r2SCAN-L run on chalcopyrite CdGeP2 finished: E_form = -0.15 eV/atom; vs experiment: formation enthalpy = -97.2 kJ/mol
TM run on ZrPtGe [P-6m2] finished: E_form = -1.01 eV/atom
RPA@r2SCAN run on LaHF2 [R3m] finished: E_form = -2.95 eV/atom
DFT (PBEsol) run on Be2Zn2Se3S [Cm] finished: E_form = -0.76 eV/atom